monoclinic AlGaO3 (space group C2/m), (100) surface, 17.7 Å film by PBE → ionization potential (IP) 7.0 eV